| formula | space group | case | functional | remark | result |
|---|---|---|---|---|---|
| ordered SrScAgTe$_{1.5}$Se$_{1.5}$ | No. 38 | - | DFT-r2SCAN | - | m$_{e}$* 0.73 mₑ |
| Zn$_{3}$Cd$_{2}$Mg$_{2}$O$_{7}$ | No. 160 | neutral magnesium vacancy (site 1 of 2), cell size N$_{atoms}$ = 42 | DFT-PBEsol | doubtful: the moment doesn't fit the electron count, so bands are partly filled on this k-mesh | net spin magnetization integrated over the cell 1.757 μB; maximum local spin moment 0.298 μB |